## Mn4Co4BiSb3 (P-43m)
PET-OMat-S (machine-learned potential) results
bulk modulus K: 113 GPa

## ordered Sn₀.₅Ge₀.₅O₂ (No. 47), +4.5% axial strain in the [100] direction
rigid-ion Morse (force field) results
remark: without LO-TO splitting
ω_max(Γ): 938 cm⁻¹

## H3 K1 Na2 (No. 71)
AFQMC results
atomisation energy per atom: 1.966 eV per atom

## Cu2 Li1 S2 Se2 V1 (No. 3)
HLE16 results
electron effective mass m*: 3.29 m0

## Cd1 Pb4 S1 Se4 (No. 119)
HISS results
V/N: 36 Å3/atom

## Li1 Na2 Rb1 S1 Se1 (No. 44)
DFT-HSE06 results
lowest q = 0 optical phonon frequency ν_opt (minus sign if imaginary): -128.2 cm⁻¹

## B3 BeTe, +1% axial strain along [001] at fixed cross-section
DD-RSH-CAM results
calculated band-gap energy: 2.9 eV
measured: unstrained BeTe (F-43m): band gap = 2.8 eV (indirect)

## Al4 As2 Ga1 N3 (No. 160)
DFT-r2SCAN results
ΔEf: -0.8 eV per atom

## Ga1 Mg2 Si1 (No. 38), -0.75% axial strain in the [100] direction
DFT-HSE06 results
V/N: 19 Å3/atom

## Ta2Li (P21/m)
MACE-MPA-0 (machine-learned potential) results
bulk modulus K: 60 GPa

## Mg4 N6 Nb1 Ta1 (No. 5)
DFT-HSE06 results
V/N: 12 Å3/atom

## F6 Hg1 Pd1 (No. 148)
LDA+U results
remark: without LO-TO splitting
ω_max(Γ): 612 cm⁻¹

## MgCd2Se3 (Cmc21), +1% biaxial strain in the (001) plane
DFT-HSE06 results
V/N: 28 Å3/atom

## YIn4N5 (I-4m2)
r²SCAN+rVV10 results
ΔEf: -0.4 eV per atom

## Si1 Zn3 (No. 25)
DFT-PBEsol results
crystal density: 6.319 g cm⁻³
average nearest-neighbor distance: 2.613 Å
unit-cell edge length a: 2.801 Å
cell length b: 4.757 Å
unit-cell parameter c: 4.422 Å
Zn-site bond length averaged over the 12 nearest neighbours: 2.760 Å

## BSe (R-3m)
r²SCAN+rVV10 results
ΔEf: -0.2 eV per atom

## Ge1 Na1 P1 (No. 160)
r²SCANh+SOC results
calculated min. direct gap: 2.334 eV

## Ta3Nb2Rh (P4/mmm)
DFT-PBEsol results
room-temperature resistivity: 19 micro-ohm cm

## Cu1 Mo4 (No. 87)
DFT-PBEsol results
lowest q = 0 optical phonon frequency ν_opt (minus sign if imaginary): 143.3 cm⁻¹
ab-plane electron-phonon resistivity at 300 K: 46.92 micro-ohm cm
300 K lattice-scattering resistivity along c: 29.33 micro-ohm cm
total EPC strength λ: 0.857
electron mean free path at 300 K: 2.736 nm

## Ga1 In3 P2 Sb2 (No. 5), +3% isotropic strain within the (100) plane
MACE-MPA-0 (machine-learned potential) results
remark: without LO-TO splitting
ω_max(Γ): 305 cm⁻¹

## As1 Au2 (No. 225)
DFT-r2SCAN results
lowest q = 0 optical phonon frequency ν_opt (minus sign if imaginary): 70.64 cm⁻¹

## Cd3HgSeTe3 (Amm2)
PET-MAD-S 1.6 (machine-learned potential) results
remark: without LO-TO splitting
ω_max(Γ): 168 cm⁻¹

## Cd1 Cu1 (No. 62)
rev-vdW-DF2 results
remark: doubtful
DOS near EF (about ±0.2 eV): 0.282 states/eV per atom

## Co1 Pt1 Rh2 (No. 119)
DFT (LDA) results
V/N: 13 Å3/atom